DFT results

According to vdW-DF, tetragonal Mg₄YPt₂ (001) (space group P4₂/mnm, tetragonal) (6.7 Å thick film) (remark: doubtful: it includes the strain energy of another functional's geometry) has a surface energy σ of 1.2 J m⁻².
At the PBEsol level, orthorhombic SrPd₂Al (010) (space group Pmmn, orthorhombic) (10.3 Å thick film) shows a surface energy σ of 1.2 J m⁻².
According to r²SCAN+rVV10, the (110) surface of Fe5Co2Pt2Ni (space group P4mm) (7.6 Å film) (remark: doubtful: it includes the strain energy of another functional's geometry) has a surface energy σ of 2.6 J m⁻².
At the LDA level, tetragonal Y₂ZrAs₃ (001) (space group I4/mmm, tetragonal) (16.8 Å thick film) (remark: doubtful: it includes the strain energy of another functional's geometry) shows a surface energy σ of 0.9 J m⁻².
According to r2SCAN, hexagonal FrZnAs (112̄0) (space group P6̄m2, hexagonal) (10.6 Å thick film) has a surface energy σ of 0.3 J m⁻².
According to PBEsol, hexagonal UHg₂ (112̄0) (space group P6/mmm, hexagonal) (7.6 Å thick film) has a surface energy σ of 1.1 J m⁻².
At the PET-OMat-S (machine-learned potential) level, the (100) surface of YNiCuSi2 (space group I-4m2) (7.9 Å film) shows a surface energy σ of 1.6 J m⁻².
At the SevenNet-l3i5 (machine-learned potential) level, C14 Laves phase CaCd₂ (101̄0) (5.1 Å thick film) shows a surface energy σ of 0.4 J m⁻².